Simulation summary

Calculations on monoclinic ruthenium(VIII) oxide (#15) (+2% biaxial strain in the (001) plane) with r2SCAN+rVV10 (remark: doubtful) yield a hole conductivity effective mass (directional harmonic mean) of 2.473 m0.
With BLYP, we obtain for orthorhombic HgMg2SeTe2 (#21) a hole conductivity effective mass (directional harmonic mean) of 0.433 m0.
With r2SCAN+D3(BJ), we obtain for C7H6N4Te3 (P-1) (remark: doubtful: two programs disagree under rVV10) a hole conductivity effective mass (directional harmonic mean) of 1.364 m0.
Calculations on monoclinic C14H4S12 (#4) with DFT-LDA yield a hole conductivity effective mass (directional harmonic mean) of 1.236 m0.
Calculations on Al3Si5N9O (Pbcm) with GGA-PBEsol yield a hole conductivity effective mass (directional harmonic mean) of 1.270 m0.
With r²SCAN, we obtain for monoclinic PbSnMgTe3 (#12) (C2 order with 57% unlike pairs) a hole conductivity effective mass (directional harmonic mean) of 0.138 m0.
Calculations on monoclinic Mg6S5Se (#12) with GGA-PBEsol yield a hole conductivity effective mass (directional harmonic mean) of 0.463 m0, a Hill shear modulus of 52.93 GPa, an E_Hill of 129.0 GPa, a VRH Poisson's ratio of 0.218 and a longitudinal wave speed c_L in a polycrystal of 7.009 km s⁻¹.
Calculations on monoclinic beryllium diphosphide (#14) (at 5 GPa) with MS2 yield a hole conductivity effective mass (directional harmonic mean) of 0.456 m0.